Computed values

formula & space group & system & functional & remark & net spin moment [μB/atom] & measured \\
\hline
HfTiCoIn & P4mm & uniaxial ε_[110] = +2%, ε⊥ = 0 & PBEsol & - & 0.05 & - \\
AgNi2VS4 & P-42m & +1% (001) biaxial strain & HSE06 & - & 0.25 & - \\
BaFeRhO6 & P312 & at 3 GPa & r²SCAN-L & doubtful & 0.11 & - \\
Fe2WCSn & P4/mmm & -2% biaxial strain in the (001) plane & r²SCAN+rVV10 & - & 0.77 & - \\
Cu2MnSbS4 & Fmm2 & 120° spiral spin structure & PBEsol & - & 0.00 & - \\
Mn3Si & Pm-3n & - & r2SCAN & - & 1.26 & - \\
BiNi2GaO6 & R3 & -3.6% biaxial strain in the (11-20) plane & r2SCAN & - & 0.20 & - \\
CoRhCl6 & R-3 & at 3 GPa & revTPSS & - & 0.44 & - \\
SmS2 & P21/c & - & rVV10 & - & 1.72 & - \\
BaVI4 & P2/m & two-up, one-down spin sequence & rev-vdW-DF2 & - & 0.17 & - \\
GdOH & R-3m & +3% biaxial strain in the (0001) plane & mTASK & - & 2.33 & - \\
RhCo7 & P-6m2 & +1.2% (11-20) biaxial strain & HSE06 & - & 1.81 & - \\
YNi3 & R-3m & - & SCAN & - & 0.17 & saturation moment per atom 0.04 μB \\
Cu2FeAlO4 & P-31m & - & r2SCAN & - & 0.62 & - \\
MnPd8 & I4/mmm & - & PBEsol & doubtful: two programs disagree under PBEsol & 0.57 & - \\
GdRhP & I41md & - & PBEsol & - & 2.34 & - \\
FeRu4In5 & P4/mmm & - & r2SCAN & - & 0.26 & - \\
CrFe5Pt & R3m & fixed CrFe5Ni cell & PBEsol & - & 0.25 & - \\
IrCo3CuAl3 & P4mm & - & HSE06 & - & 0.58 & - \\
ZrCoNi6 & P4/mmm & - & HSE06 & - & 0.53 & - \\
CuPbF6 & R-3 & - & PBEsol & - & 0.12 & - \\
Zr2V2PtSe10 & P3m1 & - & r²SCAN+rVV10 & - & 0.15 & - \\
CrBi3Se6S2 & C2/m & fixed CrSb3Se6S2 cell & vdW-DF2 & - & 0.15 & - \\
Au2Co2TeO6 & C2/m & +1.5% (010) biaxial strain & r2SCAN & - & 0.55 & - \\
Cu2Sb-type MnAlGe & P4/nmm & +0.5% [100] uniaxial strain & r2SCAN & - & 0.79 & unstrained MnAlGe (Cu2Sb type, P4/nmm): saturation moment per atom 0.567 μB \\
Mn2Pd12BiSb & I4/mmm & spins alternating (101) planes & r2SCAN & - & 0.00 & - \\
LaMn2 & Fd-3m & - & r²SCAN+rVV10 & not the ground state & 2.06 & - \\
Ni7Ga & I4/mmm & on the lattice of Fe7Ga & HSEsol & - & 0.75 & - \\
Bi2RuFeO6 & R-3m & - & AM05 & - & 0.60 & - \\
MgCo2AsP & Fmm2 & ordered, space group Fmm2 & HISS & - & 0.53 & - \\
ordered VS0.5Se1.5 & Pmn21 & +3% (001) biaxial strain & TASK & - & 0.37 & - \\
NiAu & R-3m & - & LDA & - & 0.18 & - \\